chalcopyrite CuBS$_{2}$, As$_{\mathrm{Cu}}$, 1 out of 10 by r2SCAN+D3(BJ) -> ΔE$_{sub}$ 4.11 eV
Ti5In2 (C2/m), Tl substituting for In, 1 in 8 by GAM (remark: doubtful: it includes the strain energy of another functional's geometry) -> ΔE$_{sub}$ 0.98 eV
Y-Pt-In compound Y$_{6}$PtIn$_{2}$ (P-62m, #189), Hf$_{\mathrm{Y}}$ (14-fold site), 1 out of 18 by PBEsol -> ΔE$_{sub}$ 0.43 eV
barium gold germanide BaAuGe (P2$_{1}$3, #198), Al$_{\mathrm{Ge}}$, 1 out of 8 by r2SCAN+SOC (remark: doubtful: it includes the strain energy of another functional's geometry) -> ΔE$_{sub}$ 0.08 eV
yttrium tin telluride Y$_{3}$SnTe$_{2}$ (C2/c, #15), P$_{\mathrm{Te}}$ (site 2 of 2), 1 out of 12 by HSE06 -> ΔE$_{sub}$ -0.35 eV
gamma-InSe (R3m, #160), Be$_{\mathrm{In}}$ (site 1 of 2), 1 out of 14 by MACE-MPA-0+D3(BJ) (machine-learned potential) -> ΔE$_{sub}$ 0.64 eV
magnesium bismuth oxide MgBiO$_{3}$ (R3, #146), Li$_{\mathrm{Mg}}$ (site 1 of 2), 1 out of 8 by LDA (remark: doubtful: it includes the strain energy of another functional's geometry) -> ΔE$_{sub}$ 2.78 eV
In7GaAsSb7 (Cm), S substituting for Sb (site 1 of 7), 1 in 21 by LDA (remark: doubtful: it includes the strain energy of another functional's geometry) -> ΔE$_{sub}$ -0.57 eV
rock-salt ScS (Fm-3m, #225), Ga$_{\mathrm{Sc}}$, 1 out of 16 by PET-MAD-S 1.6 (machine-learned potential) -> ΔE$_{sub}$ 3.35 eV
TaSi2 (P3212), Ir substituting for Ta, 1 in 9 by optB86b-vdW (remark: doubtful: it includes the strain energy of another functional's geometry) -> ΔE$_{sub}$ 1.33 eV
Sc3Cu4Si4 (C2/m), Ge substituting for Si (3-fold site), 1 in 12 by LDA (remark: doubtful: it includes the strain energy of another functional's geometry) -> ΔE$_{sub}$ 0.07 eV
Ba-Co-Ga compound BaCoGa$_{6}$ (P4/mmm, #123), Ni$_{\mathrm{Co}}$, 1 out of 4 by PBEsol -> ΔE$_{sub}$ -0.57 eV